DFT results

| formula | symmetry | functional | shear modulus [GPa] | Young's modulus [GPa] |
|---|---|---|---|---|
| Ga₃Si₆P₃N₁₆ | P1, triclinic | r²SCAN | 128 | 322 |